Computed values

Task: estimate the r²SCAN+rVV10 result for TlBaCaY(C$_2$O$_4$)$_4$·8H$_2$O (C2).
Answer: magnetization M 0.00 Bohr magnetons per atom

Q: What does r2SCAN give for a (0001) slab of Li$_{12}$Zr$_{26}$N$_{39}$ (P-3)?
A: The surface energy σ is 0.73 J/m².

Q: What does r2SCAN give for RbSc$_{21}$Se$_{30}$ (C2/m) (face: (1 5 4))?
A: The A({154})/A$_{total}$ from the Wulff construction is 16 %.

Q: What does r²SCAN+U give for BaMoO4 (Pna21)?
A: The enthalpy of formation is -2.63 eV per atom.
In experiments on BaMoO4 (I41/a), the formation enthalpy is -373.8 kcal/mol, or -2.702 eV/atom (298 K).

Q: What does r2SCAN give for a (01-15) slab of ThHf$_2$N$_2$ (R-3m)?
A: The surface energy σ is 1.49 J/m².

Task: estimate the r2SCAN result for Mn$_2$TaWN$_4$ (Pmmn).
Answer: magnetization M 0.00 Bohr magnetons per atom

Task: estimate the PBEsol result for Ba$_2$Nb$_2$O$_7$ (Cmc2$_1$).
Answer: shear modulus G 55 GPa and Young's modulus 135 GPa

Task: estimate the RPBE result for the (101) surface of Mn6Fe2NbN9 (C2/m).
Answer: DFT-RPBE adsorption energy E$_{ads}$ of O 1.45 eV, *CO adsorption energy ΔE from RPBE -0.44 eV and relative adsorption energy E$_{ad}$(O) − E$_{ad}$(CO) at the RPBE level 1.89 eV

Task: estimate the r2SCAN result for Sc$_2$Ti$_3$Si$_4$ (P4$_1$2$_1$2).
Answer: calculated density 3.89 g/cm3, energy relative to competing phases -33 meV/atom, atomization energy per atom 5.40 eV per atom and N(E$_F$) 0.67 per eV per atom

Q: What does r2SCAN give for a neutral Sn monovacancy ($\mathrm{V_{Sn}}$) in K$_8$Sr$_8$PbSn$_7$HCl$_{38}$F (P1) (Sn-rich growth conditions)?
A: The formation energy E$_f$ is -0.03 eV.

Task: estimate the r²SCAN+rVV10 result for SiC (Pbam).
Answer: calculated density 3.20 g/cm3, energy relative to competing phases 33 meV/atom and atomization energy per atom 6.55 eV per atom
In the lab, SiC (phase not stated) shows a density of 3.2 g/cm³ (fiber). In the lab, SiC (zinc blende, F-43m) shows a cohesive energy of 1185 kJ/mol, or 6.141 eV per atom.

Q: What does r2SCAN give for GaTeCl (Pnma)?
A: The ε$_{elec}$ from r2SCAN is 5.28.

Task: estimate the r2SCAN result for a (10-13) slab of Mn$_3$CoAs$_4$ (P-3m1).
Answer: work function Φ 4.58 eV

Task: estimate the r2SCAN result for Sr3Nb2O7 (I4/mmm).
Answer: calculated density 5.55 g/cm3, energy relative to competing phases 12 meV/atom, atomization energy per atom 6.25 eV per atom and N(E$_F$) 0.21 per eV per atom

Q: What does r2SCAN give for Gd$_3$TiO$_6$ (Ia-3)?
A: The atomic volume is 14.4 A^3/atom.

Task: estimate the r2SCAN result for LaSCl (P4/nmm).
Answer: shear modulus G 17 GPa and Young's modulus 46 GPa